Task: estimate the SCAN+rVV10 result for ZrWC (P-62m).
Answer: volume 13 Å^3/atom

Q: What does DFT (LDA) give for Ca2 Ga1 Sr1 (No. 123)?
A: The formation energy per atom is -0.2 eV atom⁻¹.